Formula, Symmetry, Case, Functional, Remark, Result
hexagonal LaTiGe3, "P6_3/mmc, no. 194", "yttrium-on-lanthanum substitution (YLa), 1 in 6", HSE06, -, substitutional energy 0.64 eV
GaAl4As3Sb2, I-4m2, "(100) surface, 8.3 Å film", HSE06, -, calculated minimum direct band gap 1.718 eV
hexagonal VPt3 (0001) surface, "P6_3/mmc, no. 194", 8.9 Å film, r²SCAN, -, work function Φ 5.35 eV
monoclinic FeTeO3F (001) surface, "P2_1/c, no. 14", 12.3 Å film, HSE06, not the ground state, magnetic moment 0.83 μB per atom
Ta3TiMn8Al4, Pm-3m, -, PBEsol, -, heat of formation -0.32 eV/atom
tetragonal Al2BAs3, "I-4m2, no. 119", "neutral aluminum monovacancy (VAl), 30-atom cell", PBE0, "doubtful: a hybrid seldom loses a moment, so this one has probably kept a false state from its start", calculated widest DOS gap near the Fermi level EF 0.778 eV; calculated energy gap between occupied and unoccupied states 0.000 eV; total magnetization of the cell 0.000 μ_B; highest spin moment of any atom 0.000 μ_B
tetragonal YScPd2 (110) surface, "P4/mmm, no. 123", 7.1 Å film, r²SCAN, doubtful, density of states N(E) averaged over approximately EF ± 0.2 eV 0.563 states/eV per atom
tetragonal MgHfSb, "P4/nmm, no. 129", -, PBEsol, without LO-TO splitting, top zone-centre optical mode 252 cm⁻¹
monoclinic Ag4CdGe2S7, "Cc, no. 9", "tellurium-on-sulfur substitution (TeS) (site 6 of 7), 1 in 14", GW (G0W0@r2SCAN), -, calculated widest DOS gap near the Fermi level EF 1.762 eV; calculated energy gap between occupied and unoccupied states 1.762 eV
tetragonal tricalcium aluminate, "I4/mmm, no. 139", -, SevenNet-0+D3(BJ) (machine-learned potential), without LO-TO splitting, top zone-centre optical mode 766 cm⁻¹
NbPd8, I4/mmm, -, PBEsol, -, min. optical phonon freq. at Γ (imag. as negative) 124.1 cm⁻¹
orthorhombic TlFeBr3, "Pnma, no. 62", -, HSE06, -, cell parameter a 9.525 Å; cell length b 4.034 Å; unit-cell parameter c 15.27 Å; D_calc 5.659 g/cc; mean nearest-neighbour (NN) spacing 2.739 Å; smallest interatomic separation 2.530 Å
ordered GaP0.5As0.5, -, "(0001)-oriented film, about 13 Å thick", PBEsol, -, work function Φ 4.18 eV
orthorhombic YMn2PN (100) surface, "Cmcm, no. 63", 5.4 Å film, SOGGA, "doubtful: the cells may be in different spin or electronic states, so their differences needn't come from the stated change", work function Φ 3.66 eV
ScCrAs2, R-3m, -, LDA, doubtful: it includes the strain energy of another functional's geometry, heat of formation -0.69 eV/atom
tetragonal CaZr2Pd9, "P4/mmm, no. 123", "neutral zirconium monovacancy (VZr), 24-atom cell, from the pure elements", r2SCAN+SOC, doubtful: it includes the strain energy of another functional's geometry, formation enthalpy 5.14 eV
monoclinic Sr6N2OF3, "C2/m, no. 12", -, PBEsol, -, average volume per atom 18.2 Å3/atom
tetragonal Na2LiTaS4, "P-42m, no. 111", "zirconium-on-tantalum substitution (ZrTa), 1 in 4", SOGGA, -, total magnetization of the cell 1 μ_B; highest spin moment of any atom 0.122 μ_B
tetragonal Pu2Pt2In, "P4/mbm, no. 127", -, optB86b-vdW, not the ground state; doubtful: it includes the strain energy of another functional's geometry, heat of formation -0.84 eV/atom
hexagonal HfFe6Sn6 (10-11) surface, "P6/mmm, no. 191", 4.1 Å film, r²SCAN, not the ground state, surface energy γ 1.01 J/m²
orthorhombic AuSnSb2 (100) surface, "Cmmm, no. 65", 8.8 Å film, r²SCAN, -, surface energy γ 0.46 J/m²
rhombohedral Co3Cu4 (11-20) surface, "R3m, no. 160", 5.0 Å film, MEAM (force field), -, surface energy γ 1.66 J/m²
V3W5, P4/mmm, "(110) surface, 4.4 Å film", r2SCAN+SOC, doubtful: it includes the strain energy of another functional's geometry, surface energy γ 3.33 J/m²
monoclinic WMoS3Te, "Pm, no. 6", "isolated sheet, 1 layer", TASK, doubtful, electron affinity χ 3.17 eV
monoclinic HfPt2S2Se4, "C2/m, no. 12", "isolated sheet, 1 layer", rev-vdW-DF2, -, hole effective mass (harmonic mean over directions) 0.849 m_e
trigonal W2TiMoS8, "P3m1, no. 156", "neutral hydrogen interstitial (H_{i}), 48-atom cell", GFN1-xTB (tight binding), -, density of states N(E) averaged over approximately EF ± 0.4 eV 0.267 states/eV per atom
tetragonal Pt3Ag5 (110) surface, "P4/mmm, no. 123", 4.0 Å film, BLYP, doubtful, density of states N(E) averaged over approximately EF ± 0.2 eV 0.964 states/eV per atom
cubic YScPt2, "Fm-3m, no. 225", "hafnium-on-scandium substitution (HfSc), 1 in 8", HSE06, -, density of states N(E) averaged over approximately EF ± 0.4 eV 0.457 states/eV per atom
monoclinic Ti4Mo (010) surface, "P2_1/m, no. 11", 8.7 Å film, r2SCAN+SOC, doubtful: it includes the strain energy of another functional's geometry, surface energy γ 2.04 J/m²
orthorhombic Ti3Ru3Ni2Al2 (010) surface, "Amm2, no. 38", 8.3 Å film, HSE06, -, calculated energy band gap 0.00 eV
monoclinic Rb2Zn2OS2, "C2/m, no. 12", "neutral zinc monovacancy (VZn), 28-atom cell", r2SCAN+D3(BJ), -, total magnetization of the cell 1.96 μ_B; highest spin moment of any atom 0.715 μ_B
Sc2InN, P63/mmc, -, PET-MAD-S 1.6 (machine-learned potential), -, C44 69.84 GPa; Poisson's ratio (Voigt–Reuss–Hill average) 0.169; polycrystalline longitudinal sound velocity 5.954 km s⁻¹; shear sound speed (polycrystalline) 3.758 km s⁻¹; θD from elastic constants 479.1 K